DFT results

initially bare Mo(110), then modified (added H: 21.5 per nm²), recoil ejection of Mo from the surface, kick along the outward normal to the Mo atom, which has 10 Mo-Mo and 4 Mo-H bonds to the surface and lies 1.17 Å below the highest atom, 0.84 nm² cell at 0 K, one trajectory after a recoil of 10.13 eV / r²SCAN molecular dynamics / mag. moment on the Mo (atomic spheres, 112.48 fs): 4.27 Bohr magnetons / mag. moment on the Mo (atomic spheres, 149.63 fs): 4.47 Bohr magnetons / mag. moment on the Mo (atomic spheres, 202.14 fs): 4.53 Bohr magnetons